First-principles data

Task: estimate the GGA-PBEsol result for Ca4Ni4Si3Ge in R3 (biaxial ε∥ = +4.5%, (0001) plane).
Answer: average DOS within approximately ±0.4 eV of the Fermi level 0.415 states/eV per atom, strain energy Es 28.45 meV per atom and mean in-plane stress σ∥ (positive = tensile) 4.896 GPa

Q: What does optB88-vdW give for In5H9 in I4mm?
A: The average DOS within approximately ±0.4 eV of the Fermi level is 0.201 states/eV per atom.

Task: estimate the SG4 result for Ta2W3TiC6 in P4mm.
Answer: average DOS within approximately ±0.4 eV of the Fermi level 0.385 states/eV per atom

Q: What does GGA-PBEsol give for Ti3Re8Al in P3m1 (remark: doubtful: the average over energy may be far from the value at the Fermi level itself, and can even change the other way)?
A: The average DOS within approximately ±0.4 eV of the Fermi level is 0.814 states/eV per atom.

Q: What does r²SCAN give for TiRhCoIn in I-4m2?
A: The average DOS within approximately ±0.4 eV of the Fermi level is 0.357 states/eV per atom and the maximum local spin moment is 1.483 μB.

Q: What does r2SCAN+rVV10 give for Sn3Hg3Se2Te4 in Cm?
A: The average DOS within approximately ±0.4 eV of the Fermi level is 0.367 states/eV per atom.

Task: estimate the HSE result for Ca2LaIn9 in I4/mmm (I4/mmm ordering, 67% unlike pairs).
Answer: average DOS within approximately ±0.4 eV of the Fermi level 0.449 states/eV per atom

Q: What does PBEsol+SOC give for AgCu2GaS4 in Pmn2_1 (-2% axial strain in the [001] direction)?
A: The average DOS within approximately ±0.4 eV of the Fermi level is 0.674 states/eV per atom.

Task: estimate the rev-vdW-DF2 result for In5GaN3As3 in P3m1.
Answer: average DOS within approximately ±0.4 eV of the Fermi level 0.309 states/eV per atom

Task: estimate the GGA-PBEsol result for Zr2VAl3 in R-3m (spin-polarized, FM).
Answer: average DOS within approximately ±0.4 eV of the Fermi level 0.905 states/eV per atom, Voigt–Reuss–Hill shear modulus 84.60 GPa, Hill Young's modulus EH 207.8 GPa, C11 232.3 GPa, C12 68.04 GPa and C13 75.46 GPa

Q: What does rVV10 give for HfVPt2Se8 in P2/m (magnetic moments reversed on every other (001) plane)?
A: The average DOS within approximately ±0.4 eV of the Fermi level is 0.439 states/eV per atom, the maximum local spin moment is 1.357 μB and the total energy referenced to the ferromagnetically initialised calculation is -0.23 meV per V atom.

Task: estimate the GGA-PBEsol result for W2Ir4CuNi in P4/nmm (+3% biaxial (001) strain at constant perpendicular cell length).
Answer: average DOS within approximately ±0.4 eV of the Fermi level 0.715 states/eV per atom, strain energy Es 49.73 meV per atom and mean in-plane stress σ∥ (positive = tensile) 18.12 GPa